r²SCAN run on CaGa2N2 (space group R-3m, no. 166) finished: density = 5.22 g/cm³, energy above competing phases = 15 meV/atom, cohesive energy = 4.23 eV/atom
r²SCAN+rVV10 run on SrPdF4 (space group I4/mcm, no. 140) finished: density = 5.03 g/cm³, energy above competing phases = -3 meV/atom, cohesive energy = 4.51 eV/atom; vs observed: density = 4.97 g/cm³ (KBrF4 type, pycnometry)
GGA-PBE run on LaPtAl2 (space group Cmcm, no. 63) finished: density = 7.51 g/cm³, energy above competing phases = -24 meV/atom, cohesive energy = 5.09 eV/atom, states at Fermi level = 0.47 per eV per atom
GGA-PBE run on Rb2MnVF6 (space group Fm-3m, no. 225) finished: density = 4.21 g/cm³, energy above competing phases = 75 meV/atom, cohesive energy = 4.37 eV/atom
GGA-PBE run on Hf2TaB6 (space group P6/mmm, no. 191) finished: density = 11.48 g/cm³, states at Fermi level = 0.19 per eV per atom
r²SCAN run on IrSi3As3 (space group R3c) finished: density = 6.33 g/cm³, energy above competing phases = 82 meV/atom, cohesive energy = 4.52 eV/atom
r²SCAN+U run on Mg2MnWO6 (space group R3, no. 146) finished: density = 5.89 g/cm³
r²SCAN run on FeV2Se4 (space group C2/m, no. 12) finished: density = 5.81 g/cm³, energy above competing phases = 29 meV/atom, cohesive energy = 4.25 eV/atom, states at Fermi level = 0.20 per eV per atom